At the r2SCAN+rVV10 level, the band of the O-H stretch of hydrogen-bonded OH bonded to Si (2 modes per cell) at the reacting site before the step O-H* + O-MoOCl3* → (O)2MoOCl2* + HCl (earlier: MoOCl4 binds at O-H and loses Cl as HCl) on amorphous SiO2 with 4.1 OH/nm² (1.5 nm² cell) (remark: one small patch, and a learned potential made the glass) shows an average bond length for the stretching mode of 0.970 angstrom, a longitudinal interatomic force constant (Cartesian IFC) of the bond of 45.2 eV/Å² and a d(H···Cl/O) of 2.05 angstrom.